DFT results

Compound; Space group; System; Method; Remark; Result
Ag₂MgSnSe₄; I-4; -; r²SCAN+rVV10; -; "calculated min. direct gap 0.73 eV; calculated band-gap energy (incl. SOC) 0.70 eV"
Aurivillius-phase SrBi2Ta2O9; Cmc21; electrons; r²SCAN+SOC; -; "thermopower at 600 K for a doping level of 1e+18 cm⁻³ -572 uV/K; thermopower at 600 K for a doping level of 1e+19 cm⁻³ -375 uV/K; thermopower at 600 K for a doping level of 1e+20 cm⁻³ -186 uV/K; thermopower at 600 K for a doping level of 1e+21 cm⁻³ -57 uV/K"
PdSO₄; C2/c; -; r2SCAN; -; ε_s 5.6
Y2(CN2)3; R-3c; -; r2SCAN; -; calculated min. direct gap 4.49 eV
MgSiP₂; Pna2₁; absolute temperature 600 K; r2SCAN; -; "a-axis lattice thermal conductivity 9.4 W m-1 K-1; κ_ph ∥ b 10 W m-1 K-1; κ_L,c 9.5 W m-1 K-1"
K₂MoO₂S₂; C2/c; absolute temperature 300 K; r²SCAN+rVV10; -; "median mean free path (MFP) of heat-conducting phonons 8.1 nm; thermal-conductivity-weighted median phonon group velocity 1.9 km s⁻¹; median heat-carrier lifetime 4.0 ps"
ordered Ge₀.₅Si₀.₅S₂; I-4; -; r2SCAN; signs depend on the cell's orientation; "Pockels coefficient r63 -3.63 pm/V; Pockels coefficient r41 -3.54 pm/V; Pockels coefficient r13 1.48 pm/V; Pockels coefficient r51 0.96 pm/V"
layered LiCrO₂; -; absolute temperature 600 K; r²SCAN+U; -; "a-axis lattice thermal conductivity 8.2 W m-1 K-1; κ_ph ∥ b 8.2 W m-1 K-1; κ_L,c 2.7 W m-1 K-1"
Zr₄GaC₂; Cmcm; -; r2SCAN; -; phonon energy ħω below which 50% of the resistivity ρ(77 K) arises 17 meV
Sr₂ZnBiSb; Cmc2₁; -; r²SCAN+rVV10; without LO-TO splitting; highest optical phonon frequency at Γ 158 cm-1
stannite-type Cu₂ZnSiSe₄; -; -; r2SCAN; signs depend on the cell's orientation; "r63 (ionic) 0.09 pm/V; r41 (ionic) 0.18 pm/V"
BiIrSe; P213; electrons; r²SCAN+SOC; The undoped crystal's own electrons and holes change the coefficient by 10 μV/K or more up to 10¹⁸ per cm³ at 600 K and up to 10¹⁹ at 900 K, and the second set's often at heavier doping and lower temperature too. Those values hang on the gap, and on giving electrons and holes the same relaxation time. r2SCAN usually makes a gap too narrow. HSE06 gives these bands a gap of 1.00 eV; "thermopower at 900 K for a doping level of 1e+18 cm⁻³ -75 uV/K; thermopower at 900 K for a doping level of 1e+19 cm⁻³ -362 uV/K; thermopower at 900 K for a doping level of 1e+20 cm⁻³ -315 uV/K; thermopower at 900 K for a doping level of 1e+21 cm⁻³ -156 uV/K"
MnTiO₃; Cmcm; -; r²SCAN+U; -; "first moment of the normalized manganese partial phonon density of states 198 cm-1; first moment of the normalized titanium partial phonon density of states 361 cm-1; first moment of the normalized oxygen partial phonon density of states 416 cm-1"
ZrSn₂O₆; P-31m; absolute temperature 600 K; r2SCAN; -; "a-axis lattice thermal conductivity 8.1 W m-1 K-1; κ_ph ∥ b 8.1 W m-1 K-1; κ_L,c 7.2 W m-1 K-1"
K₂Cu₂ThS₄; C2/m; -; r²SCAN+SOC; The undoped crystal's own electrons and holes change the coefficient by 10 μV/K or more up to 10¹⁸ per cm³ at 900 K, and the second set's often at heavier doping and lower temperature too. Those values hang on the gap, and on giving electrons and holes the same relaxation time. r2SCAN usually makes a gap too narrow. HSE06 gives these bands a gap of 1.95 eV; "intrinsic electrical conductivity in the most conductive direction divided by the relaxation time at 600 K 8.2e-05 ×10¹⁸ per Ω m s; intrinsic electrical conductivity in the most conductive direction divided by the relaxation time at 900 K 0.0081 ×10¹⁸ per Ω m s; electrical conductivity divided by relaxation time (undoped, second-best conducting axis, 600 K) 3.6e-05 ×10¹⁸ per Ω m s; electrical conductivity divided by relaxation time (undoped, second-best conducting axis, 900 K) 0.0035 ×10¹⁸ per Ω m s; smallest eigenvalue of the σ/τ tensor at zero doping and 600 K 4e-06 ×10¹⁸ per Ω m s; smallest eigenvalue of the σ/τ tensor at zero doping and 900 K 0.00029 ×10¹⁸ per Ω m s"
KNaMoO₂F₄; P4/nmm; CB electrons; HSE06+SOC; The electrons are so heavy that they may hop rather than move in bands, which the calculation assumes; "thermopower at 300 K for a doping level of 1e+18 cm⁻³ -778 uV/K; thermopower at 300 K for a doping level of 1e+19 cm⁻³ -579 uV/K; thermopower at 300 K for a doping level of 1e+20 cm⁻³ -381 uV/K; thermopower at 300 K for a doping level of 1e+21 cm⁻³ -182 uV/K"
MgGeN₂; I-42d; -; r2SCAN; -; "square root of the per-axis mean-square displacement (MSD) of Mg at 298 K 0.070 Å; square root of the per-axis mean-square displacement (MSD) of Ge at 298 K 0.056 Å; square root of the per-axis mean-square displacement (MSD) of N at 298 K 0.066 Å"
SrCF; C2/m; p-type carriers; HSE06+SOC; The holes are so heavy that they may hop rather than move in bands, which the calculation assumes; "thermopower at 900 K for a doping level of 1e+18 cm⁻³ 870 uV/K; thermopower at 900 K for a doping level of 1e+19 cm⁻³ 672 uV/K; thermopower at 900 K for a doping level of 1e+20 cm⁻³ 473 uV/K; thermopower at 900 K for a doping level of 1e+21 cm⁻³ 273 uV/K"
ErPS; Pnma; -; r2SCAN; -; "electron Fröhlich parameter α_e 0.490; E_b (electron polaron) 14 meV; hole polaron coupling constant (Froehlich alpha) 0.527; E_b (hole polaron) 15 meV; m_pol (holes) 0.38 m0; average LO phonon energy 28 meV"
BaSrMgSbP; Cmc21; -; r²SCAN+rVV10 and r²SCAN; -; "position of the strongest infrared absorption band 281 cm-1; intensity of the strongest infrared line 475 km/mol; summed IR intensity ΣI_IR 1907 km/mol; highest longitudinal-optic (LO) polar mode frequency 316 cm-1"
diopside (CaMgSi2O6); C2/c; holes; HSE06+SOC; -; "(PF/τ)_max (300 K) 12 ×10¹⁰ W/(m K² s); (PF/τ)_max (600 K) 19 ×10¹⁰ W/(m K² s); (PF/τ)_max (900 K) 21 ×10¹⁰ W/(m K² s)"
BaSb₂O₆; P-31m; absolute temperature 600 K; r2SCAN; -; "frequency at 50% cumulative lattice thermal conductivity 74 cm-1; frequency at 90% cumulative lattice thermal conductivity 289 cm-1"
Na₂H₄Te₂O₇; P-1; p-type carriers; HSE06+SOC; -; "thermopower at 300 K for a doping level of 1e+18 cm⁻³ 710 uV/K; thermopower at 300 K for a doping level of 1e+19 cm⁻³ 512 uV/K; thermopower at 300 K for a doping level of 1e+20 cm⁻³ 315 uV/K; thermopower at 300 K for a doping level of 1e+21 cm⁻³ 121 uV/K"
BaMg₂(PO₄)₂; R-3; absolute temperature 300 K; r2SCAN; -; "cutoff frequency for 50% of the phonon heat transport in 100 nm grains 139 cm-1; cutoff frequency for 90% of the phonon heat transport in 100 nm grains 366 cm-1"
tetragonal spinel Mn₃O₄; -; absolute temperature 600 K; r²SCAN+U; -; "median mean free path (MFP) of heat-conducting phonons 23 nm; thermal-conductivity-weighted median phonon group velocity 3.2 km s⁻¹; median heat-carrier lifetime 6.2 ps"
MgZnGeO4; P4122; at 300 K; r2SCAN; -; "cubic anharmonic force as a percentage of the harmonic force at classical thermal displacements 14; 4ph percentage of the scattering rate of heat-carrying modes 3; percent of lattice heat conduction due to interband phonon tunneling 3"
BaAgScSe₂S; Cmcm; p-type carriers; HSE06+SOC; -; "thermopower at 600 K for a doping level of 1e+18 cm⁻³ 546 uV/K; thermopower at 600 K for a doping level of 1e+19 cm⁻³ 351 uV/K; thermopower at 600 K for a doping level of 1e+20 cm⁻³ 181 uV/K; thermopower at 600 K for a doping level of 1e+21 cm⁻³ 72 uV/K"
SrZnO₂; R-3m; -; r2SCAN; -; "ω_max 852 cm-1; highest Γ-point LO phonon wavenumber 852 cm-1; mean vibrational frequency 277 cm-1; Debye characteristic temperature from the first moment of the phonon spectrum 531 K; largest phonon DOS gap 291 cm-1; phonon zero-point energy E_ZP 51.4 meV per atom"
DySBr; Pmmn; -; r²SCAN+rVV10; without LO-TO splitting; highest optical phonon frequency at Γ 312 cm-1
V2P; Pnma; -; r2SCAN; -; "avg. on-site spring constant k of V 198 N/m; avg. on-site spring constant k of P 251 N/m"
ZnAl₂Te₂Se₂; C2; absolute temperature 600 K; r²SCAN+rVV10; -; "κ_L 3.3 W m-1 K-1; k_L (no isotope scattering) 3.4 W m-1 K-1; lattice thermal conductivity κ_L for 100 nm grains 2.2 W m-1 K-1; lattice thermal diffusivity 2.2 mm²/s; constant-volume volumetric heat capacity ρc_v 1.49 MJ/(m³ K); heat-capacity-weighted relative anharmonic linewidth (% of phonon frequency) 1.9"
RhGeS; P21; -; r2SCAN; -; "elastic tensor component C11 268 GPa; elastic tensor component C12 75.4 GPa; elastic tensor component C13 79.7 GPa; elastic tensor component C22 304 GPa; elastic tensor component C23 69.3 GPa; elastic tensor component C33 273 GPa"